First-principles data

crystal  space group  theory  remark  ω_max(Γ) [1/cm]
cubic PdSi2  Fm-3m, no. 225  hybrid DFT (HSE06)  without LO-TO splitting  275